Computed values

HgGaAlTeSe3 (space group P1) | GGA-PBEsol | longitudinal wave speed c_L in a polycrystal 3.207 km s⁻¹ | polycrystalline transverse sound velocity 1.805 km s⁻¹ | Debye temperature (elastic) 199.4 K
SrMgIn₂ (space group Fm-3m) | SevenNet-0 (machine-learned potential) | longitudinal wave speed c_L in a polycrystal 2.705 km s⁻¹ | polycrystalline transverse sound velocity 0.555 km s⁻¹ | Debye temperature (elastic) 61.83 K
ScNi₂Pb (space group Fm-3m) | SevenNet-l3i5 (machine-learned potential) | longitudinal wave speed c_L in a polycrystal 3.823 km s⁻¹ | polycrystalline transverse sound velocity 1.822 km s⁻¹ | Debye temperature (elastic) 243.4 K
Ca₂Mg₃CdSb₄ (space group Cm) | GGA-PBEsol | longitudinal wave speed c_L in a polycrystal 4.184 km s⁻¹ | polycrystalline transverse sound velocity 2.428 km s⁻¹ | Debye temperature (elastic) 264.7 K
Nb₅VAl₂ (space group I4/mmm) | HSE03 | longitudinal wave speed c_L in a polycrystal 5.691 km s⁻¹ | polycrystalline transverse sound velocity 2.606 km s⁻¹ | Debye temperature (elastic) 341.7 K
Mg₅ZnS₂Se₂Te₂ (space group P1) | GGA-PBEsol | longitudinal wave speed c_L in a polycrystal 4.458 km s⁻¹ | polycrystalline transverse sound velocity 2.146 km s⁻¹ | Debye temperature (elastic) 241.7 K
Sn3Si4Ge2C3 (space group Cm) | SevenNet-l3i5 (machine-learned potential) | longitudinal wave speed c_L in a polycrystal 5.143 km s⁻¹ | polycrystalline transverse sound velocity 2.610 km s⁻¹ | Debye temperature (elastic) 330.5 K
Hf2CrMn2Fe (space group C2/m) | GGA-PBEsol | longitudinal wave speed c_L in a polycrystal 5.047 km s⁻¹ | polycrystalline transverse sound velocity 2.554 km s⁻¹ | Debye temperature (elastic) 355.7 K
Sr2CdC3N6 (space group C2/m) | GGA-PBEsol | longitudinal wave speed c_L in a polycrystal 5.077 km s⁻¹ | polycrystalline transverse sound velocity 2.135 km s⁻¹ | Debye temperature (elastic) 288.4 K
Mg2YLu2In (space group P3m1) | HSE | longitudinal wave speed c_L in a polycrystal 3.877 km s⁻¹ | polycrystalline transverse sound velocity 2.281 km s⁻¹ | Debye temperature (elastic) 254.0 K